First-principles data

gaseous CrO2(NH2)2 (name: diamidodioxochromium) was studied in ωB97M-V//ωB97X-D3(BJ) (remark: a structure keeps a stray imaginary mode; spin-contaminated), where its energy of the optimised cation relative to the vertically ionised molecule equals -0.18 eV. Within ωB97M-V//ωB97X-D3(BJ), gaseous AuBr2 (name: gold dibromide) (remark: a ground state's spin is unsure; the ion may have a lower form) is found to have a cation relaxation energy (E_rearranged − E_neutral geometry) of -0.30 eV. gaseous SiH3(StBu) (name: (tert-butanethiolato)silane) was studied in ωB97M-V//ωB97X-D3(BJ), where its energy of the optimised cation relative to the vertically ionised molecule equals -0.25 eV. gaseous GaH3(NHMe2) (name: (dimethylamine)trihydridogallium) was studied in ωB97M-V//ωB97X-D3(BJ), where its energy change of the cation on relaxation from the neutral geometry (cation consists of weakly bound fragments) equals -1.84 eV. Within ωB97M-V//ωB97X-D3(BJ), gaseous RuOBr4 (name: tetrabromooxoruthenium) is found to have a cation relaxation energy (E_rearranged − E_neutral geometry) of -0.55 eV and an E(anion//anion) − E(anion//neutral) of -0.62 eV. Within ωB97M-V//ωB97X-D3(BJ), gaseous Mo(EtCp)2H (name: bis(ethylcyclopentadienyl)hydridomolybdenum) (remark: a ground state's spin is unsure) is found to have an energy of the optimised cation relative to the vertically ionised molecule of -0.19 eV. Within ωB97M-V//ωB97X-D3(BJ), gaseous Al(OMe)2 (name: dimethoxoaluminium) is found to have an energy of the optimised cation relative to the vertically ionised molecule of -1.29 eV and an E(anion//anion) − E(anion//neutral) of -0.39 eV. Within ωB97M-V//ωB97X-D3(BJ), gaseous CF3OCHF2 (name: difluoromethyl trifluoromethyl ether) (remark: the ion is at best metastable) is found to have an energy of the optimised cation relative to the vertically ionised molecule of -0.96 eV. Within ωB97M-V//ωB97X-D3(BJ), gaseous Ta(CF3)F4 (name: tetrafluoro(trifluoromethyl)tantalum) is found to have an energy of the optimised cation relative to the vertically ionised molecule of -2.19 eV and an E(anion//anion) − E(anion//neutral) of -1.06 eV. Within ωB97M-V//ωB97X-D3(BJ), gaseous AuMe2 (name: dimethylgold) is found to have an energy of the optimised cation relative to the vertically ionised molecule of -1.14 eV and an E(anion//anion) − E(anion//neutral) of -0.93 eV. gaseous SnCl2(NEtMe) (name: dichloro(ethylmethylamido)tin) was studied in ωB97M-V//ωB97X-D3(BJ) (remark: the ion is at best metastable), where its energy of the optimised cation relative to the vertically ionised molecule equals -0.98 eV. Within ωB97M-V//ωB97X-D3(BJ), gaseous Mg(NMe2)(OH) (name: (dimethylamido)(hydroxo)magnesium) (remark: a structure keeps a stray imaginary mode) is found to have an energy of the optimised cation relative to the vertically ionised molecule of -0.22 eV. Within ωB97M-V//ωB97X-D3(BJ), gaseous i-C3F7 (name: heptafluoroisopropyl radical) is found to have an energy of the optimised cation relative to the vertically ionised molecule of -0.87 eV and an E(anion//anion) − E(anion//neutral) of -0.93 eV. Within ωB97M-V//ωB97X-D3(BJ), gaseous ClO3 (name: chlorine trioxide) is found to have an energy of the optimised cation relative to the vertically ionised molecule of -1.14 eV and an E(anion//anion) − E(anion//neutral) of -0.69 eV. gaseous LaF3 (name: lanthanum trifluoride) was studied in ωB97M-V//ωB97X-D3(BJ), where its energy of the optimised cation relative to the vertically ionised molecule equals -1.08 eV and its E(anion//anion) − E(anion//neutral) equals -0.06 eV. Within ωB97M-V//ωB97X-D3(BJ), gaseous W(O)H (name: hydridooxotungsten) is found to have an energy of the optimised cation relative to the vertically ionised molecule of -0.48 eV and an E(anion//anion) − E(anion//neutral) of -0.01 eV. gaseous ZrCp (name: (cyclopentadienyl)zirconium) was studied in ωB97M-V//ωB97X-D3(BJ) (remark: a ground state's spin is unsure), where its energy of the optimised cation relative to the vertically ionised molecule equals -0.02 eV. Within ωB97M-V//ωB97X-D3(BJ), gaseous MoCl4(NMe2) (name: tetrachloro(dimethylamido)molybdenum) is found to have an energy of the optimised cation relative to the vertically ionised molecule of -0.28 eV and an E(anion//anion) − E(anion//neutral) of -0.29 eV. gaseous MoHF4 (name: tetrafluorohydridomolybdenum) was studied in ωB97M-V//ωB97X-D3(BJ) (remark: spin-contaminated; lacks the spin-orbit correction), where its cation relaxation energy (E_rearranged − E_neutral geometry) equals -1.21 eV. gaseous Co(CO)(NO)(N2) (name: carbonyl(dinitrogen)(nitrosyl)cobalt) was studied in ωB97M-V//ωB97X-D3(BJ) (remark: spin-contaminated; not a one-electron transition, so may not be a spectrum's first strong band), where its energy of the optimised cation relative to the vertically ionised molecule equals -0.42 eV. gaseous ZrCl4(AsH3) (name: (arsine)tetrachlorozirconium) was studied in ωB97M-V//ωB97X-D3(BJ), where its energy of the optimised cation relative to the vertically ionised molecule equals -0.89 eV and its E(anion//anion) − E(anion//neutral) equals -0.45 eV. Within ωB97M-V//ωB97X-D3(BJ), gaseous CHI3 (name: triiodomethane) is found to have a cation relaxation energy (E_rearranged − E_neutral geometry) of -0.21 eV and an E(anion//anion) − E(anion//neutral) of -0.57 eV. Within ωB97M-V//ωB97X-D3(BJ), gaseous MoH2Cl (name: chlorodihydridomolybdenum) is found to have a cation relaxation energy (E_rearranged − E_neutral geometry) of -1.01 eV and an E(anion//anion) − E(anion//neutral) of -0.71 eV. gaseous SnH2(NH3) (name: amminedihydridotin) was studied in ωB97M-V//ωB97X-D3(BJ), where its energy of the optimised cation relative to the vertically ionised molecule equals -0.50 eV.